Simulation summary

## ThTlInF6 (space group No. 174)
rSCAN results
remark: doubtful: it includes the strain energy of another functional's geometry
formation energy referenced to the P-62m phases of ThTl2F6 and ThIn2F6: -0.357 meV/atom